{"formula": "HfZr3O8", "sg": "P-4m2", "case": "+2.4% uniaxial strain along [110]", "xc": "PBEsol", "mean electron effective mass [electron masses]": 0.79}
{"formula": "W2Mo2S3Te5", "sg": "Pm", "case": "+0.75% uniaxial strain along [100]", "xc": "optB88-vdW", "mean electron effective mass [electron masses]": 0.72}
{"formula": "Ca5As3H", "sg": "P63/mcm", "xc": "PBE", "mean electron effective mass [electron masses]": 0.94}
{"formula": "TlCsCl₃", "sg": "No. 225", "case": "uniaxial strain ∥ [111]: -1%", "xc": "r²SCAN", "remark": "doubtful", "mean electron effective mass [electron masses]": 0.31}